r²SCAN+rVV10 shifted to the HSE06 gap predicts that C9H20N2O4 in Cmc21 has a photon energy hν at the 1 per micron onset of direct absorption of 6.20 eV, a calculated onset energy in excess of the band gap Eg of 0.55 eV, a photon energy hν at the 10 per micron onset of direct absorption of 7.01 eV, an optical absorption coefficient for vertical transitions at a wavelength of 589 nm of 0.00 per μm and a limiting efficiency of a 0.5-micrometre-thick solar cell based on the direct absorption spectrum of 0.0 %. r²SCAN+rVV10 gives MgHgSe2 in I-42d a Hg 5d orbital occupancy per atom of 10, a centroid of the occupied Hg 5d PDOS (E_VBM = 0) of -6.08 eV, a Se 4p orbital occupancy per atom of 5.2 and a centroid of the occupied Se 4p PDOS (E_VBM = 0) of -1.90 eV. r²SCAN+rVV10 predicts that Na2CeSb2Se6 in C2/m has a volume of 27.7 Å³/atom. DFT-r2SCAN predicts that CaIrPN in P4/nmm has a visible light transmission (VLT) through a 10 nm film of 62 %, a hyperbolic bandwidth of 0.25 eV and an interband ε2 averaged over 800–2500 nm of 0.88. r²SCAN shifted to the HSE06 gap gives Ca4N2ClF in R-3m a zero-frequency electronic refractive index of 2.04, an ε∞ of 4.15, a refractive index at a wavelength of 589 nm of 2.13, a long-wavelength birefringence of 0.013, a birefringence (λ = 589 nm) of 0.008 and an Abbe's number of 14. DFT-HSE06 gives K3Co2PaO6 in C2/m a calculated Eg of 3.97 eV. r²SCAN+U predicts that FeO in C2/c has an elastic constant C11 of 247 GPa, an elastic constant C12 of 118 GPa, an elastic constant C13 of 127 GPa, an elastic constant C22 of 305 GPa, an elastic constant C23 of 111 GPa and an elastic constant C33 of 227 GPa. DFT-r2SCAN gives Ba4Ti3O10 in Fmm2 a r²SCAN energy gap without spin-orbit interaction of 2.73 eV. DFT-r2SCAN gives LaAu2O4 in I41/a an E(VB) − E(VB−1) in the spin channel of the valence-band maximum of 1.13 eV. DFT-r2SCAN predicts that Pd2AgSb in Fm-3m has a Sb 5p orbital occupancy per atom of 3.4 and an occupied Sb 5p band centre relative to EF of -4.17 eV. DFT-r2SCAN gives MoPdPt in Pmmn a Re εr at 633 nm wavelength of 4.7 and an Im(ε) at 633 nm of 36. DFT-r2SCAN predicts that Na2LiCrH6 in Fm-3m has a Cr 3d orbital occupancy per atom of 4.9, a centroid of the occupied Cr 3d PDOS (E_VBM = 0) of -0.65 eV, a H 1s orbital occupancy per atom of 1.4 and a centroid of the occupied H 1s PDOS (E_VBM = 0) of -1.86 eV. r²SCAN+rVV10 predicts that HfSbTe in Immm has an ε″ (interband, 3 eV) of 15 and an ε″ (interband, 5 eV) of 13. DFT-r2SCAN predicts that Sc6CrS8 in I4/mmm has a volume of 18.6 Å³/atom. r²SCAN+rVV10 gives C16H4N2S2F6 in P-1 a mean Bader atomic volume of carbon of 8.8 Å3, a mean Bader atomic volume of hydrogen of 5.7 Å3, a mean Bader atomic volume of nitrogen of 17.3 Å3, a mean Bader atomic volume of sulfur of 24.9 Å3 and a mean Bader atomic volume of fluorine of 15.1 Å3. DFT-r2SCAN gives Sr2Mg15Zn2 in R-3m an EFG tensor eigenvalue Vzz for Sr of 0.51 ×10²¹ V/m², an EFG asymmetry parameter η at the Sr site of 0.00, a Sr quadrupolar coupling magnitude of 3.75 MHz, a highest Sr NQR frequency of 0.625 MHz, an EFG tensor eigenvalue Vzz for Zn of -1.20 ×10²¹ V/m² and an EFG asymmetry parameter η at the Zn site of 0.00. DFT-r2SCAN gives Ca2Ag2Ga3 in C2/m an EFG tensor eigenvalue Vzz for Ca of -0.80 ×10²¹ V/m², an EFG asymmetry parameter η at the Ca site of 0.46, a Ca quadrupolar coupling magnitude of 0.786 MHz, a highest Ca NQR frequency of 0.165 MHz, an EFG tensor eigenvalue Vzz for Ag of 5.50 ×10²¹ V/m² and an EFG asymmetry parameter η at the Ag site of 0.75. DFT-r2SCAN predicts that SrCo4Ge6 in I-42m has a volume of 15.5 Å³/atom. DFT-HSE06 gives CaNiF5 in P21/c a maximum absolute local magnetic moment on Ni (atomic-sphere integration) of 0.85 μ_B. DFT-r2SCAN gives Mg3Hf2TaN6 in C2/m an ε″ (interband, 3 eV) of 0.80 and an ε″ (interband, 5 eV) of 3.5. DFT-r2SCAN gives ZrTaIr2 in Amm2 an average Zr Bader charge of 1.73 e, an average Ta Bader charge of 1.50 e and an average Ir Bader charge of -1.61 e. DFT-r2SCAN gives BaMg2MnH8 in P42/mmc a nearest-neighbour bond length d(Mn–H) of 1.62 Å, a nearest-neighbour bond length d(Mg–H) of 1.95 Å and a nearest-neighbour bond length d(Ba–H) of 2.66 Å. DFT-r2SCAN gives Y2MoRu3 in R-3m a nearest-neighbour bond length d(Mo–Ru) of 2.58 Å and a nearest-neighbour bond length d(Y–Ru) of 2.95 Å. r²SCAN+rVV10 gives P4O6S in P21/c a me* (DOS) of 3.9 m₀, an effective density of states in the conduction band at 300 K of 1.9e+20 cm^-3, an energy of the next conduction band above the lowest one of 0.00 eV, an effective mass (holes) of 1.2 m₀, a hole DOS effective mass of 1.6 m₀ and a Nv at 300 K of 5.2e+19 cm^-3.